r2SCAN predicts that Mg on Ge's site in diamond-cubic Ge (Fd-3m) (at the measured lattice, charge -2, atom: Ge with 3 Ge at 2.42 to 2.43 Å and 1 Mg at 2.50 Å, 2.5 Å from the defect) has a Bader charge of Ge (ground state) of -0.40 e and a change in the Bader charge of Ge (from the perfect crystal) of -0.40 e.